DFT results

r2SCAN+rVV10 run on hydroxylated rutile SnO2(110), with 4.7 terminal OH and 4.7 bridging OH per nm², after adsorbing 1.6 HF per nm², 1.29 nm² cell (remark: from a provisional projection; sensitive to the slab's thickness) finished: mean ICOHP per F-Sn bond, added F with 1 Sn neighbors = -5.07 eV, average F–Sn ICOBI of added F atoms coordinated to 1 Sn = 0.46